formula; system; functional; remark; result
amorphous SiO2 with 4.1 OH per nm²; "etch step (*O)Si(OH)3 + H2O(g) → *OH + Si(OH)4(g) (H2O breaking the last Si-O back bond, with a neighbouring group of the surface as the proton's relay; once the site has reacted with 2 H2O), at the Si that starts bonded to O at 1.61, O at 1.61, O at 1.63 and O at 1.65 Å, whose 1.63 Å bond breaks, 1.45 nm² cell"; HSE06-D3(BJ)//r²SCAN+rVV10; "one patch of a glass that a learned potential made; one site of one small amorphous model; the surface is metastable, as it has a lower form"; "calculated gap of the thin slab with its surface states (before the step) 7.34 eV; highest occupied level of the slab (before the step, relative to vacuum) -8.98 eV; lowest unoccupied level of the slab (before the step, relative to vacuum) -1.64 eV; calculated gap of the thin slab with its surface states (after the step, with any gaseous product gone) 7.36 eV; highest occupied level of the slab (after the step, with any gaseous product gone, relative to vacuum) -9.39 eV; lowest unoccupied level of the slab (after the step, with any gaseous product gone, relative to vacuum) -2.02 eV"
Si(110) with a monolayer of H (one on each outermost Si atom); etch step (*Si)(*SiH)2SiF + HF(g) + H2O(g) → (*SiH)2SiF2 + *SiH + H2O(g) (HF breaking the Si-Si back bond, with H2O as the proton's relay), computational cell spanning 1.25 nm² in the surface plane; HSE06-D3(BJ)//r²SCAN+rVV10; "its k-points omit Γ, so the gap may be too wide; the saddle covers only part of the step"; calculated gap of the thin slab with its surface states (at the transition state) 2.32 eV